crystal, symmetry, case, functional, remark, result
ordered Hf₀.₅Zr₀.₅O₂, Pc, "S_O center, on the O site with 2 Hf + 1 Zr neighbours at a mean 2.11 Å, net spin 1 μB at charge +3 and 0 μB at charge +2, in a metastable form at charge +2", DD-r²SCAN, "one charge is never the lowest (negative U); the carrier changes its orbital on the way; the host also self-traps holes; from an extrapolated curve; such barriers missed their lab check, and real ones can be far lower", classical barrier for hole capture at charge state +2 (configuration-coordinate diagram) 0.00 eV
alpha-Al2O3, R-3c, "C on O's site, net spin 1 μB at charge -1 and 0 μB at charge -2, in a metastable form at charge -2", HSE06, "such barriers missed their lab check, and real ones can be far lower", "classical electron trapping barrier from configuration-coordinate potential energy curves, defect charge -1 before capture 0.31 eV; non-radiative electron-capture barrier by Marcus theory, starting from charge state -1 0.29 eV"
wurtzite GaN, P63mc, "B on Ga's site next to Li on Ga's site, net spin 0 μB at charge 0 and 1 μB at charge -1", HISS, "the same atoms are lower as another defect; a lower electronic state was found; the carrier changes its orbital on the way; one vibration describes it poorly; such barriers missed their lab check, and real ones can be far lower", classical barrier for hole capture at charge state -1 (configuration-coordinate diagram) 0.49 eV
monoclinic ZrO2, P21/c, "interstitial C, net spin 0 μB at charge +2 and 1 μB at charge +1", DD-r²SCAN, "one charge is never the lowest (negative U); from an extrapolated curve; such barriers missed their lab check, and real ones can be far lower", "classical electron trapping barrier from configuration-coordinate potential energy curves, defect charge +2 before capture 0.15 eV"